Computed values

## (0001) surface of β-Si₃N₄ bearing 6.0 NH₂ and 6.0 NH per square nanometer, band of the rock of CH2 bonded to C and N (mixed with the rock of CH3 bonded to C; rock of NH2 bonded to Si; the lower in wavenumber of 2 such; one mode per cell) at the reacting site after the step N-H* + Hf(NEtMe)4 → N-Hf(NEtMe)3* + HNEtMe, 1.5 nm² per periodic cell
rev-vdW-DF2 results
remark: such values missed their lab check in r2SCAN+rVV10; the product may have lower forms
harmonic frequency: 794 1/cm

## otherwise H-terminated Si(111), band of the Si-H stretch of SiH bonded to three Si (3 modes per cell) at the reacting site after the step SiH2Cl2(g) → SiHCl2* + H* (at two neighbouring top atoms (bare Si and bare Si)), 1.2 nm² per periodic cell
rev-vdW-DF2 results
remark: the product may have lower forms
mean harmonic wavenumber weighted by IR intensity: 2099 1/cm

## (101) surface of α-cristobalite SiO₂ with 4.9 Q³ silanols/nm², band of the wag of CH2 bonded to C and Si (mixed with the rock of CH3 bonded to C; one mode per cell) at the reacting site after the step O-H* + Si(nPr)(OMe)3 → O-Si(nPr)(OMe)2* + MeOH, 1.6 nm² per periodic cell
rev-vdW-DF2 results
remark: such values missed their lab check in r2SCAN+rVV10; the product may have lower forms
harmonic frequency: 1205 1/cm

## m-hafnium dioxide, Ba_Hf–C_O complex, charge +2, at a 3-fold site of O, C1 symmetry, local vibrational mode: the highest of 3, mainly a stretch of O-C
PBEsol at r²SCAN's lattice results
remark: its lab check passed, but had no case like this; the structure may be metastable in r2SCAN
harmonic vibrational frequency: 1314 1/cm

## corundum (aluminium oxide), C_O–Hf_Al complex, charge -1, C1 symmetry, local vibrational mode: the highest of 2
r2SCAN meta-GGA results
remark: its lab check passed, but had no case like this
harmonic vibrational frequency: 1061 1/cm
harmonic wavenumber ν̃ with the defect's carbon-12 atom replaced by carbon-13: 1026 1/cm

## zinc-blende SiGe (No. 216), Bᵢ, an ordered alloy, charge -1, Cs symmetry, local vibrational mode: the 3rd highest of 5 found about its light atoms
PBEsol at r²SCAN's lattice results
remark: the defect has a further local mode, which wasn't calculated; may depend on the cell's size and k-points
harmonic vibrational frequency: 490 1/cm